DFT results

According to r²SCAN+rVV10, Ca2AgO2Cl2 (space group I4/mmm) has a density of 3.96 g cm⁻³, an E_compound − E_competing phases of 125 meV per atom, an atomisation energy per atom of 4.39 eV/atom and an electronic density of states at the Fermi level N(EF) of 0.10 per eV per atom.
At the r²SCAN level, Ba2Zr3MoF20 (space group P1) shows a density of 4.30 g cm⁻³, an E_compound − E_competing phases of 15 meV per atom and an atomisation energy per atom of 5.56 eV/atom.